Simulation summary

DFT (PBEsol) predicts that the (100) surface of WRuO4 (Cmmm) (6.8 Å film) has a near-Fermi-level density of states (DOS, window half-width ≈ 0.2 eV) of 0.619 states/eV per atom.
DFT (PBE) gives the (110) surface of PbSn4Se5 (I4/mmm) (9.0 Å film) an electron affinity χ of 3.80 eV.
DFT (PBE) gives magnesium ruthenium nitride (MgRuN2) (R3m, #160) a length of lattice vector a of 3.270 Å, a lattice parameter c of 16.15 Å, a density of 5.107 g/cm^3, an average nearest-neighbor distance of 1.938 Å and a shortest interatomic distance of 1.870 Å.
DFT (PBEsol) predicts that a neutral Sc interstitial in Ba2CuScO4 (P4/mmm) (32-atom cell, from the pure elements) has a defect formation enthalpy ΔHf of 0.89 eV.